Calculated properties

* Bi2IrMg6 in P-62m, #189, (10-10)-oriented surface: r²SCAN E_surf 0.5 J/m²
* Ga2GeTe in P-4m2, #115: r2SCAN+rVV10 compression modulus 56 GPa
* Zn17Y2 in R-3m, #166: r²SCAN theoretical density 7.28 g/cm³, E_hull (compound itself excluded from the hull) -11 meV/atom, crystal binding energy relative to isolated atoms 2.03 eV atom⁻¹, DOS at the Fermi level 0.21 per eV per atom
* SnTe3 in P2_1/m, #11: r2SCAN+rVV10 shear modulus of elasticity 17 GPa, Young modulus 40 GPa
* BaGeTeO6 in P312, #149: r²SCAN d_h 0.0 pC/N, largest shear piezoelectric strain constant 3.0 pC/N, maximum thickness-shear electromechanical coupling coefficient k² 0.2 %
* GaCuGeTe4 in I-4, #82: r2SCAN+rVV10 theoretical density 5.87 g/cm³, E_hull (compound itself excluded from the hull) -6 meV/atom, crystal binding energy relative to isolated atoms 3.24 eV atom⁻¹
* HfIn2S3 in P2_1/m, #11, (100)-oriented surface: r²SCAN E_surf 0.1 J/m²
* AlZn2Sc3 in Cmmm, #65, (010)-oriented surface: PBEsol work function 3.7 eV
* Cu6Th5 in Cmmm, #65, (101)-oriented surface: r²SCAN work function 3.4 eV
* CuBiTe2 in Pnma, #62: strained cells' stresses (r2SCAN+rVV10) input longitudinal modulus for the AMSET calculation 67 GPa
* hexagonal lithium peroxide, temperature: 300: HSE06 HSE06 BTE lattice thermal conductivity κ_L in the best-conducting direction at room temperature 5.25 W/(m·K), isotropic average of κ_l at room temperature in the absence of isotopic disorder (HSE06 Boltzmann transport calculation) 5.02 W/(m·K), relative weight of the four-phonon channel in the scattering of phonons that carry heat, from HSE06-based Boltzmann transport at room temperature 22.6 %, thermal-conductivity-weighted median phonon mean free path at room temperature from HSE06 BTE calculations 4.1 nm, κ_ph(300 K) along a from HSE06 Boltzmann transport calculations 5.25 W/(m·K), κ_lat along the b axis at room temperature from the phonon Boltzmann equation in HSE06 5.25 W/(m·K)
* SrGeO3 in P-1: r2SCAN, of the electrons alone, at long wavelengths birefringence 0.034, n 1.733